Simulation summary

* SrCaTiPtO6 [I-4, #82]: r²SCAN (remark: doubtful: the cell and its end members may not have kept one structure) E_mix (ref. Sr2TiPtO6 and Ca2TiPtO6, both I4/m) 5.851 meV/atom